Simulation summary

[harmonic transition-state theory on r2SCAN+rVV10//rev-vdW-DF2] the reaction Si2H6* → 2 SiH3* on Mo(321) precovered with 7.2 Cl per nm², 1.11 nm² cell (remark: the same calculation in rev-vdW-DF2 missed its lab check on clean surfaces' barriers; the layer rearranges into a higher form than its reference, and a lower one may exist; only an estimate, as no saddle converged): log10 of the reverse reaction rate per site in s⁻¹ at unit coverages and 300 °C = -16.2, log10 γ (reaction probability per gas-phase collision with the surface, no blocking by the layer, 300 °C) = 0.0
[harmonic transition-state theory on optB88-vdW//rev-vdW-DF2] H loss from Ru(C6H6)(chd)* to give Ru(cyclo[CCHCHCHCHCH])(chd)*, with H left adsorbed, on Ru(0001) already covered by 7.5 adsorbed CO per nm², 1.59 nm² cell, chd: 1,3-cyclohexadiene (remark: the same calculation in rev-vdW-DF2 missed its lab check on clean surfaces' barriers; an adsorbate's ring lies on the surface, and has nearly left its metal): log10 of the reverse reaction rate per site in s⁻¹ at unit coverages and 300 °C = -6.9
[harmonic transition-state theory on optB88-vdW//rev-vdW-DF2] the reaction BHOC(CH3)(CHC(CH3)(O))* → acac* + BH* on Rh(100), acac: acetylacetonate (remark: the same calculation in rev-vdW-DF2 missed its lab check on barriers; a lower path, on which other bonds change too, may exist; the barrier may be far too high, as the path may not begin at the reactant's lowest pose; further bonds break past the saddle): log10 of the reverse reaction rate per site in s⁻¹ at unit coverages and 300 °C = 3.2